Simulation summary

Crystal  System  Theory  Remark  CN_eff (cation layer 1 from the surface, two-face average)  CN_eff (cation layer 2 from the surface, two-face average)  CN_eff (cation layer 3 from the surface, two-face average)  CN_eff (cation layer 4 from the surface, two-face average)
t-ZrO₂ (112) slab in vacuum (P42/nmc, 8 cation layers)  4 adsorbed H₂O per face per 37 Å² surface unit cell, indices based on a 3.6 × 3.6 × 5.2 Å unit cell  r2SCAN+rVV10  not checked against measurements; it may have no barrier to the lower form; only metastable  7.1  5.9  6.5  6.5